- Bi2 O5 Pb1 (#62): r2SCAN+rVV10 magnetic moment 0.0 Bohr magnetons per atom
- S1 Ta1 (#187): r2SCAN magnetic moment 0.0 Bohr magnetons per atom
- Hf3 O8 Sn1 (#1): PBE0 magnetic moment 0.0 Bohr magnetons per atom
- Ge3 P4 (#215): r2SCANh magnetic moment 0.0 Bohr magnetons per atom
- Cu2 Hg1 S1 Si1 Te3 (#8): r2SCAN magnetic moment 0.0 Bohr magnetons per atom
- Au2 Ba1 Ge1 S4 (#23): r2SCAN+rVV10 magnetic moment 0.0 Bohr magnetons per atom
- Al1 Be1 In1 Te4 (#82): r2SCAN magnetic moment 0.0 Bohr magnetons per atom
- As3 N1 Sn2 Zn2 (#5): r2SCAN magnetic moment 0.0 Bohr magnetons per atom
- As1 Ru1 Ta1 (#62): r2SCAN magnetic moment 0.0 Bohr magnetons per atom
- PaZr (Pmmn): r2SCAN magnetic moment 0.0 Bohr magnetons per atom
- Ca1 Co1 Si2 (#11): r2SCAN magnetic moment 0.0 Bohr magnetons per atom
- Ce2 H4 P1 (#166): r2SCAN+D4 (remark: the magnetic order is undecided) magnetic moment 0.1 Bohr magnetons per atom
- Sn1 Y1 Zn1 (#194): r2SCAN+rVV10 magnetic moment 0.0 Bohr magnetons per atom
- Cu2FeGeSe4 (I-42m): r2SCAN magnetic moment 0.0 Bohr magnetons per atom
- AuCu3-type PuPd3: r2SCAN magnetic moment 0.0 Bohr magnetons per atom
- B2 Nb5 Si1 (#140): r2SCAN magnetic moment 0.0 Bohr magnetons per atom
- Zn4TeSe3 (P-43m): r2SCAN+rVV10 magnetic moment 0.0 Bohr magnetons per atom
- Be13 La1 (#226): r2SCAN magnetic moment 0.0 Bohr magnetons per atom
- Ag1 Al1 Cd1 Te3 (#122): r2SCAN magnetic moment 0.0 Bohr magnetons per atom
- Cs3 Nd1 O8 P2 (#11): r2SCAN (remark: 4f moments left out) magnetic moment 0.0 Bohr magnetons per atom
- F6 Sn1 Zr1 (#67): r2SCAN+rVV10 magnetic moment 0.0 Bohr magnetons per atom
- SmTaO4 (P2/c): r2SCAN (remark: 4f moments left out) magnetic moment 0.0 Bohr magnetons per atom
- Cu1 La1 O2 (#156): r2SCAN magnetic moment 0.0 Bohr magnetons per atom
- Ge1 S5 Sc5 (#12): r2SCAN+rVV10 magnetic moment 0.0 Bohr magnetons per atom